DFT results

- Fe11Si5 (Pm-3m, cubic), Ir substitutional on Si (site 3 of 3), 1 in 10: DFT (PBEsol) lattice constant a 5.531 Å, mean distance from the doped site to its 8 nearest neighbours 2.467 Å, change in volume per atom 1.585 %
- BaIrGa6 (P4/mmm, tetragonal): DFT (r2SCAN) lattice constant a 4.406 Å, lattice constant c 8.255 Å
- ordered PbS0.625Se0.375 (P2/m, monoclinic), P substitutional on Se (site 1 of 2), 1 in 6: DFT (r2SCAN) lattice constant a 7.373 Å, lattice constant b 8.515 Å, lattice constant c 7.393 Å, mean distance from the doped site to its 6 nearest neighbours 2.942 Å, change in volume per atom -1.432 %
- CoAg2Cu (Pmm2), Mn substituting for Cu, 12.5% Mn: DFT (r2SCAN) lattice constant a 2.734 Å, lattice constant b 4.487 Å, lattice constant c 4.816 Å, mean distance from the doped site to its 12 nearest neighbours 2.766 Å, change in volume per atom 1.460 %
- ZrSnS2Te2 (P3m1, trigonal): r²SCAN+rVV10 lattice constant a 3.838 Å, lattice constant c 25.68 Å
- HfNbCS (P-6m2), Ta substituting for Nb, 1 in 8: DFT (r2SCAN) lattice constant a 3.351 Å, lattice constant c 11.72 Å, mean distance from the doped site to its 3 nearest neighbours 2.221 Å, change in volume per atom -0.114 %
- LiReO3 (R3c): DFT (r2SCAN) lattice constant a 5.065 Å, lattice constant c 13.47 Å [experiment: a = 5.092, c = 13.403 Å (LiNbO3 type, neutron powder diffraction)]
- Mg7Sb (Fm-3m, cubic), Cd substitutional on Mg (next to 12 Mg), 1 in 28: DFT (r2SCAN) lattice constant a 8.939 Å, mean distance from the doped site to its 12 nearest neighbours 3.140 Å, change in volume per atom -0.791 %
- AuCu2Sn (Amm2): DFT (r2SCAN) lattice constant a 4.270 Å, lattice constant b 5.919 Å, lattice constant c 10.15 Å
- Nb5In2 (C2/m, monoclinic): DFT (r2SCAN) lattice constant a 10.08 Å, lattice constant b 3.565 Å, lattice constant c 7.451 Å, density 8.665 g/cm³, mean distance to the nearest neighbour 2.846 Å, β of the conventional cell 96.52 °
- InAl4BAs6 (P3m1, trigonal), Sn substitutional on As (site 4 of 6), 1 in 24: DFT (r2SCAN) lattice constant a 3.983 Å, lattice constant c 19.71 Å, mean distance from the doped site to its 4 nearest neighbours 2.611 Å, change in volume per atom 1.089 %
- ZrNiAuAl (P-6m2, hexagonal), Pd substitutional on Ni, 1 in 8: DFT (r2SCAN) lattice constant a 4.270 Å, lattice constant c 8.409 Å, mean distance from the doped site to its 11 nearest neighbours 2.785 Å, change in volume per atom 1.002 %
- LiLuSTe (P3m1, trigonal), As substitutional on Te, 1 in 9: DFT (r2SCAN) lattice constant a 4.092 Å, lattice constant c 6.945 Å, mean distance from the doped site to its 6 nearest neighbours 2.715 Å, change in volume per atom -1.568 %
- Ba2SrPd4Sn3 (P-4m2, tetragonal): DFT (PBEsol) lattice constant a 4.744 Å, lattice constant c 11.12 Å
- Ga8Te3SeS4 (P1, triclinic): r²SCAN+D3(BJ) lattice constant a 3.805 Å, lattice constant b 6.519 Å, lattice constant c 16.59 Å
- diplatinum silicide (P31m, trigonal), vanadium substitutional on Pt (4-fold site), 1 in 18: DFT (PBEsol) lattice constant a 6.453 Å, lattice constant c 3.570 Å
- W2NiB2 (Immm, orthorhombic): DFT (r2SCAN) lattice constant a 3.190 Å, lattice constant b 4.542 Å, lattice constant c 7.061 Å
- CsRb4Br5 (Immm), K substituting for Rb (site 2 of 2), 1 in 12: DFT (r2SCAN) lattice constant a 4.930 Å, lattice constant b 7.005 Å, lattice constant c 24.73 Å, mean distance from the doped site to its 6 nearest neighbours 3.410 Å, change in volume per atom -0.795 %
- NaCuClI (P3m1, trigonal), Se substitutional on I, 1 in 9: DFT (r2SCAN) lattice constant a 4.319 Å, lattice constant c 7.002 Å, mean distance from the doped site to its 3 nearest neighbours 2.342 Å, change in volume per atom -1.543 %
- Cu2CdGeSTe3 (Cm, monoclinic): hybrid DFT (HSE06) lattice constant a 8.494 Å, lattice constant b 8.570 Å, lattice constant c 7.137 Å, density 5.702 g/cm³, mean distance to the nearest neighbour 2.452 Å, β of the conventional cell 125.4 °
- Mg3Cd2Zn2O7 (Cm, monoclinic), Al substitutional on Mg (site 3 of 3), 1 in 9: DFT (r2SCAN) lattice constant a 10.95 Å, lattice constant b 3.300 Å, lattice constant c 10.04 Å, mean distance from the doped site to its 4 nearest neighbours 1.801 Å, change in volume per atom -0.328 %
- ordered In0.6Al0.4P (Cm, monoclinic): DFT (r2SCAN) lattice constant a 7.015 Å, lattice constant b 4.051 Å, lattice constant c 16.74 Å
- Sn2WMoS8 (P-6m2, hexagonal), Cl substitutional on S (site 2 of 4), 3.12% Cl: r²SCAN+rVV10 lattice constant a 3.382 Å, lattice constant c 24.58 Å, mean distance from the doped site to its 3 nearest neighbours 2.539 Å, change in volume per atom 0.437 %
- Ge3Si2 (Imm2): DFT (r2SCAN) lattice constant a 3.941 Å, lattice constant b 3.943 Å, lattice constant c 27.83 Å
- Ba2SrAg (Pnma, orthorhombic): DFT (r2SCAN) lattice constant a 8.619 Å, lattice constant b 11.46 Å, lattice constant c 7.754 Å, density 4.077 g/cm³, mean distance to the nearest neighbour 3.375 Å, shortest distance between two atoms 3.273 Å
- ZrPd3Ge2 (Pmc21, orthorhombic), Bi substitutional on Ge (next to 8 Pd and 1 Zr), 1 in 8: DFT (r2SCAN) lattice constant a 3.757 Å, lattice constant b 7.908 Å, lattice constant c 6.872 Å, mean distance from the doped site to its 9 nearest neighbours 2.899 Å, change in volume per atom 3.285 %
- ordered Sn0.25Ge0.75O2 (Pmmm, orthorhombic), Bi substitutional on Ge (site 3 of 3), 1 in 9: DFT (r2SCAN) lattice constant a 3.017 Å, lattice constant b 6.484 Å, lattice constant c 6.459 Å, mean distance from the doped site to its 6 nearest neighbours 2.126 Å, change in volume per atom 5.021 %
- MnAl4, (110) film, about 9 Å thick ({210} on the underlying cubic axes): DFT (PBEsol) lattice constant a 3.646 Å, lattice constant b 8.808 Å, mean distance to the nearest neighbour 2.628 Å, height between the outermost atoms 7.741 Å
- U2SbN2 (I4/mmm, tetragonal): DFT (PBEsol) lattice constant a 3.818 Å, lattice constant c 12.10 Å, density 11.78 g/cm³, mean distance to the nearest neighbour 2.439 Å, shortest distance between two atoms 2.226 Å [experiment: a = 3.894, c = 12.337 Å ((Na,Bi)2O2Cl type), density 11.116 g/cm³ ((Na0.25Bi0.75)2O2Cl type, X-ray density)]
- WMo3S4Te4 (P-6m2, hexagonal), Se substitutional on S (next to 3 Mo), 1 in 16: r²SCAN+rVV10 lattice constant a 3.343 Å, lattice constant c 26.79 Å, mean distance from the doped site to its 3 nearest neighbours 2.560 Å, change in volume per atom 0.458 %
- MnCuIn2 (P4/mmm, tetragonal): DFT (PBEsol) lattice constant a 2.994 Å, lattice constant c 3.668 Å, density 8.794 g/cm³, mean distance to the nearest neighbour 2.801 Å, mean distance from Mn to its 12 nearest neighbours 2.865 Å, mean distance from Cu to its 12 nearest neighbours 2.865 Å
- LaZn4Ga2 (P2/m, monoclinic): DFT (r2SCAN) lattice constant a 4.235 Å, lattice constant b 4.205 Å, lattice constant c 7.373 Å, density 7.125 g/cm³, mean distance to the nearest neighbour 2.638 Å, mean distance from La to its 16 nearest neighbours 3.328 Å